Calculated properties

cadmium(II) telluride (No. 181) by r2SCAN and r2SCAN+rVV10 (remark: signs depend on the cell's orientation) -> 41 component of the linear electro-optic tensor r 1.46 pm/V